Calculated properties

- α-cristobalite SiO2(101) slab with 4.9 Si-bound CH3 per nm² of surface, C atom (in C4F6; bonded to 2 C and F) of reacted hexafluorobutadiene (turned into C5H3F6 (with CH3 from the slab, on Si)), at a coverage of 0.61/nm²: HSE06 ΔSCF on r2SCAN+rVV10 geometries (remark: its lab check passed, but had no case like this; other products may be lower) core-level C 1s binding energy (from the vacuum level of the adsorbate-free surface, calibrated to one measured line) 292.72 eV
- clean monoclinic ZrO2(-111) slab, F atom (in F3Si; bonded to Si, and to Zr of the surface) of reacted SiF4 (split into F3Si (on O and Zr) and F (on Zr)), at a coverage of 0.75/nm²: r2SCAN+rVV10 (remark: other products may be lower) bond length F-Si 1.61 Å, bond length F-Zr (to the surface) 2.46 Å, height above the adsorbate-free surface's top heavy atom 1.0 Å
- amorphous Al2O3 with 7.2×10¹⁴ OH/cm², reaction O-H* + PCl3 → O-PCl2* + HCl, 10 Pa gas pressure, 1.11 nm² cell: transition-state theory on optB88-vdW//r2SCAN+rVV10 (remark: r2SCAN+rVV10 missed its lab check on sticking probabilities; a lower path may exist; includes a surface proton's move; one patch of a glass that a learned potential made; other bonds change too; the slab has a lower form) Arrhenius activation energy of the reaction from the adsorbed state (250 °C) 0.81 eV, log10 of the rate constant of the reaction from the adsorbed state in s⁻¹ (250 °C) 4.2
- Pca2_1 ZrO2:Ce (6.25% of cation sites) with the dopants placed in successive adjacent cation planes perpendicular to the polar phase's c axis, variable-cell relaxation to zero stress, Zr30Ce2O64 supercell: r2SCAN+rVV10 (remark: not checked against measurements) mean optical permittivity 5.18